Crystal, Symmetry, Case, Theory, Remark, Result
Ru (ruthenium), P63/mmc, "Cu impurity on the (0001) surface, unreconstructed, with the A step (close-packed, with a square microfacet), on the vicinal (01-19) surface with terraces 10.5 Å wide on average, between A and B steps in turn, one Cu per 8.1 Å of step", PBEsol, not checked against measurements, "binding energy to the step (from its best terrace site to its best step site, positive if it gathers at steps) 0.41 eV; change in the step energy per length (on moving the Cu from the terrace to the step) -51 meV/Å; log10 of the ratio of its best step site's occupancy to its best terrace site's (dilute Boltzmann estimate at 25 °C) 7.0; log10 of the ratio of its best step site's occupancy to its best terrace site's (dilute Boltzmann estimate at 200 °C) 4.4; log10 of the ratio of its best step site's occupancy to its best terrace site's (dilute Boltzmann estimate at 400 °C) 3.1"
interstitial Ir in amorphous Ta39Al14N47, -, "relaxed from the largest voids, mean over sites", PBEsol on r2SCAN geometries, the same calculation in r2SCAN missed its lab check; a learned potential made the glass; the glass settled further at some sites; single hops understate the barrier to diffusion, barrier of the easiest single hop 1.54 eV; solution energy at the easiest hop's saddle (against bulk Ir) 2.18 eV
"silanol-terminated SiO2 (α-cristobalite, (101) face) with 4.9 single ≡Si–OH sites per nm²", -, "C atom (in C4H11NSi; bonded to 3 H and N; one of 2 alike) of the adsorbed product of the step O-SiMe2(NMe2)* + H → O-SiMe(NMe2)(CH2)* + H2 (earlier: SiMe2(NMe2)2 binds at O-H and loses NMe2 as HNMe2), coverage 0.61 per nm²", PBEsol ΔSCF on r2SCAN+rVV10 geometries, "its lab check passed, but had no case like this; the product may have lower forms", "core-level C 1s binding energy (from the vacuum level of the adsorbate-free surface, calibrated to one measured line) 291.16 eV"
B11 AgZr, P4/nmm, r2SCAN structure, LAK, -, ballistic conductance per area (across the (001) plane) 0.458 ×10¹⁵ S/m²; ballistic conductance per area (across the (100) plane) 0.590 ×10¹⁵ S/m²; ballistic conductance per area (across the (110) plane) 0.565 ×10¹⁵ S/m²; ballistic conductance per area (across the (101) plane) 0.573 ×10¹⁵ S/m²; ballistic conductance per area (across the (111) plane) 0.565 ×10¹⁵ S/m²